First-principles data

At the r2SCAN meta-GGA level, Y3Ge5/InGaAs2(110) shows an interfacial energy per unit area (γ_int) of -0.19 J/m².
According to r2SCAN meta-GGA, Mo3Si/Si(110), with Ga segregation has an interfacial energy per unit area (γ_int) of 1.21 J/m².
At the r2SCAN meta-GGA level, NbB/c-BN(110) shows an interfacial energy per unit area (γ_int) of 4.11 J/m².
At the r2SCAN meta-GGA level, TiPt3/ZnO(10-10) shows an interfacial energy per unit area (γ_int) of 0.61 J/m².
At the r2SCAN meta-GGA level, ReB2/Si(100) shows an interfacial energy per unit area (γ_int) of 2.58 J/m².
According to r2SCAN meta-GGA, Eu/ZnTe(110) has an interfacial energy per unit area (γ_int) of -4.05 J/m².
According to r2SCAN meta-GGA, Ca/Ge(111) has an interfacial energy per unit area (γ_int) of -2.27 J/m².
According to r2SCAN meta-GGA, CoAl/AlGaN2(10-10) has an interfacial energy per unit area (γ_int) of 2.20 J/m².
According to r2SCAN meta-GGA, Ni2Ge/BeTe(110) has an interfacial energy per unit area (γ_int) of 1.11 J/m².
According to r2SCAN meta-GGA, TiGa3/Ge(111) has an interfacial energy per unit area (γ_int) of 1.02 J/m².
At the r2SCAN meta-GGA level, Ni2Ge/GaAs(100) shows an interfacial energy per unit area (γ_int) of 1.22 J/m².
According to r2SCAN meta-GGA, Hf2Si/Si(110), with Ga segregation has an interfacial energy per unit area (γ_int) of 0.92 J/m².
At the r2SCAN meta-GGA level, CoSi on AlGaN2(10-10) shows an interfacial energy per unit area (γ_int) of 2.03 J/m².
According to r2SCAN meta-GGA, ScNi2Ga/3C-SiC(110) has an interfacial energy per unit area (γ_int) of 1.66 J/m².
According to r2SCAN meta-GGA, Sc3FeC4 on ZnO(0001) has an interfacial energy per unit area (γ_int) of -4.73 J/m².
According to r2SCAN meta-GGA, HfGa3 on diamond(110) has an interfacial energy per unit area (γ_int) of 3.38 J/m².
At the r2SCAN meta-GGA level, WC/GaN(0001) shows an interfacial energy per unit area (γ_int) of 2.08 J/m².
According to r2SCAN meta-GGA, CoSi2/Si(110), with Li segregation has an interfacial energy per unit area (γ_int) of 0.86 J/m².
At the r2SCAN meta-GGA level, Cu on AlAs(001) shows an interfacial energy per unit area (γ_int) of 1.37 J/m².
According to r2SCAN meta-GGA, NiAs/F-terminated diamond(100) has an interfacial energy per unit area (γ_int) of -3.37 J/m².
At the r2SCAN meta-GGA level, NbTe2 on Si(111) shows an interfacial energy per unit area (γ_int) of 0.88 J/m².
At the r2SCAN meta-GGA level, HfPd3 on GaAs(001) shows an interfacial energy per unit area (γ_int) of 1.21 J/m².
According to r2SCAN meta-GGA, PdGa5/GaN(000-1) has an interfacial energy per unit area (γ_int) of 0.96 J/m².
At the r2SCAN meta-GGA level, NiAs on CdS(000-1) shows an interfacial energy per unit area (γ_int) of 0.74 J/m².